Calculated properties

[r2SCAN ΔSCF on r2SCAN+rVV10 geometries] clean Co(0001), O atom (bonded to C; one of 3 alike) of intact adsorbed Mo(CO)6, coverage 1.19 per nm² (remark: not checked against measurements; at best metastable, as a reacted form is lower; a charge-transfer final state, so the main line may lie higher): O 1s binding energy plus the adsorbate-free surface's work function, minus the 1s binding energy of O bonded to C in gaseous hexacarbonylmolybdenum = -2.31 eV, final-state (screening) part of the O 1s shift (relative to O bonded to C in gaseous hexacarbonylmolybdenum, after adding the adsorbate-free surface's work function) = -2.25 eV